First-principles data

Calculations on Hg₃MgSe₄ (P4̄3m) with r²SCAN yield a bulk modulus K of 50 GPa.